First-principles data

We ran r²SCAN+rVV10 on an unsupported 12-cation-layer (011) slab cleaved from ferroelectric o-Hf₀.₅Zr₀.₅O₂ (Pca21) (polarization along the c axis, alternating Hf/Zr layers, OH⁻ added to the positive side and H⁺ to the negative side, 1 of each per 37 Å² surface cell) (remark: not checked against measurements) and found that its (d_7,8 − d_bulk)/d_bulk for cation planes numbered from the +P face is -0.4 %, its (d_8,9 − d_bulk)/d_bulk for cation planes numbered from the +P face is 0.8 %, its (d_9,10 − d_bulk)/d_bulk for cation planes numbered from the +P face is -1.4 %, its (d_10,11 − d_bulk)/d_bulk for cation planes numbered from the +P face is 4.2 % and its (d_11,12 − d_bulk)/d_bulk for cation planes numbered from the +P face is -9.3 %.